First-principles data

We ran DFT (PBEsol) on MgK$_2$SiTeSe$_3$ (space group Cm, no. 8) and found that its avg. NN distance at the K site (14 neighbors) is 3.618 Å.